First-principles data

Crystal & Case & Method & Remark & Result \\
\hline
a free-standing (100) film of 8 cation layers cut from tetragonal (P42/nmc) Hf0.5Zr0.5O2 & indexed on a 3.6 × 3.6 × 5.2 Å cell, Hf and Zr in alternate planes, with 1 × (O replaced by 2 Cl) on each face per 37 Å² cell & LDA on r²SCAN+rVV10 geometries & not checked against measurements & E_surf (mean of both faces, relative to the crystal and free HCl and H2O at 0 K) 0.57 J/m²; energy above the monoclinic bulk (space group P21/c), with HCl and H2O referenced to the free molecules at 0 K 249.6 meV per cation; polymorph energy of the bulk from which the slab was cut, measured from the monoclinic (P21/c) bulk 84.5 meV per cation; magnitude of the vacuum-level step across the film 0.00 eV \\
unsupported (111) nanosheet comprising 5 cationic layers of m-ZrO2 (P21/c) & 3 HCl(ads) per side per cell, cell area 49 Å² & r²SCAN on r²SCAN+rVV10 geometries & not checked against measurements & E_surf (mean of both faces, relative to the crystal and free HCl at 0 K) -0.01 J/m²; energy measured from the monoclinic (P21/c) bulk and a reservoir of free HCl at 0 K -4.2 meV per cation \\